At the ωB97X-D3(BJ) level, gaseous ZrCl2(OtBu)⁻ (singlet, anion of: (tert-butoxo)dichlorozirconium) shows a zero-point energy of 3.467 eV. At the ωB97X-D3(BJ) level, gaseous ZrCl(OMe)2 (name: chlorodimethoxozirconium) shows a zero-point energy of 2.297 eV. According to ωB97X-D3(BJ), gaseous Ge(OH)(Me-amd)⁻ (doublet, rearranged, anion of: (N,N'-dimethylacetamidinato)(hydroxo)germanium) has a zero-point energy of 3.922 eV. At the ωB97X-D3(BJ) level, gaseous SiH2F(NsBu2) (name: (di-sec-butylamino)fluorosilane) shows a zero-point energy of 7.500 eV. At the ωB97X-D3(BJ) level, gaseous GeOBr⁺ (singlet, rearranged, cation of: bromooxogermanium) shows a zero-point energy of 0.095 eV. According to ωB97X-D3(BJ), gaseous SiF2(NH3)⁺ (doublet, cation of: amminedifluorosilicon) has a zero-point energy of 1.256 eV, a lowest harmonic wavenumber of 128 cm-1 and a highest harmonic wavenumber of 3507 cm-1. At the ωB97X-D3(BJ) level, gaseous AlBr3(CO)⁻ (doublet, anion of: tribromo(carbonyl)aluminium) shows a zero-point energy of 0.274 eV, a lowest harmonic wavenumber of 53 cm-1 and a highest harmonic wavenumber of 1913 cm-1. At the ωB97X-D3(BJ) level, gaseous AlCl2(dmp)⁻ (doublet, anion of: dichloro(3-dimethylaminopropyl)aluminium) (remark: the ion is at best metastable) shows a zero-point energy of 4.646 eV.